Within PBEsol ΔSCF on r²SCAN+rVV10 geometries, an O atom (in C6H20HfN3O3Zr; bonded to H and Hf; accepting an H bond from O) of the adsorbed product of the step Hf-O-H* + Zr(NMe2)4 → Hf-O-Zr(NMe2)3* + HNMe2 (earlier: HfCl4 binds at O-H and loses Cl as HCl, then H2O replaces the grafted group's Cl with OH, releasing HCl (three times)) on SiO2(101) (α-cristobalite, single SiOH: 4.9 nm⁻²) (adsorbate coverage of 0.61 per nm²) (remark: its lab check passed, but had no case like this; the product may have lower forms) is found to have a core-level O 1s binding energy (from the vacuum level of the adsorbate-free surface, calibrated to one measured line) of 537.92 eV and a core-level O 1s binding-energy shift (relative to the substrate's own line) of -0.02 eV. An O atom (bonded to 3 In and 1 Ga; 3.01 Å from the defect) at an O vacancy holding one H (charge +1; as H on metal; the missing O was bonded to 1 In and 2 Ga; nearest metals Ga at 1.7 Å, In at 2.2 Å, Ga at 2.8 Å, In at 3.4 Å and Ga at 3.6 Å) in amorphous In-Ga oxide (In:Ga = 1:1) was studied in r2SCAN (remark: such values missed their lab check; a learned potential made the glass; includes a lasting rearrangement of the glass), where its quadrupole coupling C_Q of ¹⁷O equals 3.02 MHz and its field-gradient asymmetry η equals 0.61. The reaction [C2H5O]* + MoF6 → F* + [C2H5O]MoF5 at a full inhibitor layer of ethanol (bound by EtOH → C2H5O* + ½ H2; 6.7 per nm²) on bare TiN(100) (1.78 nm² cell, gas at 10 Pa) was studied in transition-state theory on r²SCAN+rVV10 (remark: not checked against measurements; each molecule is taken to wait as the bound ion; from a constrained structure, not a true saddle; its electronic state is in doubt; the adsorbed precursor is ionized, so this holds only at about one per cell; with estimated vibrations), where its Arrhenius activation energy of the reaction from the adsorbed state (400 °C) equals 0.92 eV, its log10 of the prefactor of the reaction from the adsorbed state in s⁻¹ (400 °C) equals 10.8 and its log10 of the rate constant of the reaction from the adsorbed state in s⁻¹ (400 °C) equals 3.9. Within B2GP-PLYP-D3(BJ)//ωB97X-D3(BJ), dissociative ionization of gas-phase TaO2Cl by electron impact to give TaOCl⁺ + O + 2e⁻ (remark: not checked against measurements) is found to have a thermochemical threshold energy at 0 K of 14.91 eV. Within optB88-vdW on rev-vdW-DF2 geometries, an ordered monolayer of the thiol C12H26S (R-SH → RS* + H*, R = dodecyl, H* on a surface anion) on bare monoclinic HfO2(-111) (4.58 molecules per nm², 2 per cell) (remark: not checked against measurements; protons moved, so the layer isn't quite the equation's product) is found to have a reaction energy per molecule (from the uncoated surface and the gas, negative if favourable) of -2.53 eV. Within r²SCAN+rVV10, hydroxylated α-Al2O3(1-102), with 4.1 terminal OH and 4.1 bridging OH per nm² (remark: a thin slab's edges, which may be those of its other face) is found to have a valence band maximum relative to the vacuum level of -6.54 eV and a conduction band minimum relative to the vacuum level of -1.33 eV. The reaction Mo(CO)5* + H2 → Mo(CO)4(H2)* + CO on β-Si3N4(0001) with 6.0 OH and 6.0 NH per nm², carrying the product of Mo(CO)6 → Mo(CO)5* + CO (1.50 nm² cell) was studied in r²SCAN+rVV10 (remark: the slab has a lower form), where its length of the new Mo-H bond in the product equals 2.03 Å. Within RPBE//rev-vdW-DF2, SiHF2(ads) → SiHF(ads) + F(ads) on Si-terminated NbSi2(10-12) is found to have an activation barrier from the adsorbed reactant of 0.45 eV. substitutional defect S_Ga in an unsupported GaS sheet one monolayer thick was studied in dielectric-dependent range-separated hybrid r²SCAN (remark: such values missed their lab check), where its transition level above valence band (-1/-2) equals 3.77 eV, its transition level below conduction band (-1/-2) equals 0.52 eV and its transition level relative to the vacuum level (-1/-2) equals -3.56 eV. Within r2SCAN, interstitial O2 in a-InGaZnO with In:Ga:Zn = 2:1:3 (next to a cavity, relaxed structure at charge 0: triplet O2 bound to Zn through one O at 2.15 Å, second O not metal-bound, E_F at CBM, vs. O2(g)) (remark: a learned potential made the glass; not checked against measurements, and a related check on crystals missed; without dispersion; one site in one model; in a larger cell the conduction band may take its electrons) is found to have a formation energy (charge -2) of 0.67 eV. Within RPBE, C2H4 adsorbed on bare Ru(0001) (coverage 0.99 per nm², intact) is found to have a shortest bond from adsorbate C to surface Ru of 2.21 Å. Within LAK on r²SCAN geometries, an O atom (bonded to 2 Ga and 2 Zn at 1.88 to 2.17 Å) in low-density amorphous InGaZnO4 (5.24 g/cm³) (quenched structure 3, no defects) (remark: such values missed their lab check; a learned potential made the glass) is found to have a quadrupole coupling C_Q of ¹⁷O of 2.10 MHz. Within r2SCAN, W on Si's site in a stack of amorphous SiO2 between W(110) electrodes with 1.8 more O per nm² (2.2 Å from the electrode's outer plane at interface 1, at a site bonded to 4 O, 8.8×10¹³ per cm²) (remark: one site in one model; the defect moves or rebonds away from this site; includes another atom's leaving its site; unstable Bader basins) is found to have a number of Bader electrons that the electrode gains from the defect of -0.10 and a Bader charge of the W atom of 1.87 e. Within r²SCAN-D4//ωB97X-D3(BJ), the gas-phase reaction Zr(N(CH3)2)4 + cyclo[NHSiH2NHSiH2] → Zr(cyclo[NSiH2NHSiH2])(N(CH3)2)3 + HN(CH3)2 (second reactant: a molecular model of a silazane ring of two Si; surface modeled: silicon nitride) (remark: not checked against measurements; a structure keeps a stray imaginary mode) is found to have an activation enthalpy at 298 K (from separated reactants, singlet path) of -11.7 kJ/mol. Within RPBE//rev-vdW-DF2, CF3C(O)O* on Ir(211) (remark: the same calculation in rev-vdW-DF2 missed its lab check) is found to have a formation energy (against H2O(g), CH4(g), HF(g) and H2(g)) of 4.40 eV. Within PBEsol (partly with r²SCAN force constants) + T-matrix and Boltzmann transport, a Te substitutional on C (TeC) in 4H-SiC (1×10²⁰ cm⁻³ neutral defects on carbon k sites in 4H) (remark: the same calculation in r2SCAN missed its lab check; from a small supercell, whose images affect the defect strongly) is found to have a lattice thermal conductivity at 300 K (perpendicular to c) of 129 W/(m K) and a lattice thermal conductivity at 300 K (along c) of 116 W/(m K).